Simulation summary

crystal & space group & theory & result \\
\hline
tetragonal ClHYb & P4/nmm, #129 & DFT-r2SCAN & highest phonon frequency 1104 cm-1; highest longitudinal phonon frequency at gamma 1101 cm-1; mean phonon frequency 412 cm-1; Debye temperature of the mean phonon frequency 790 K; widest phonon gap 641 cm-1; zero point energy 76.6 meV/atom \\
Heusler Au₂InY & Fm3̄m, #225 & DFT-r2SCAN & highest phonon frequency 163 cm-1; mean phonon frequency 88 cm-1; Debye temperature of the mean phonon frequency 168 K; widest phonon gap 34 cm-1; zero point energy 16.3 meV/atom; isochoric specific heat at 298 K 0.164 J/(g K) \\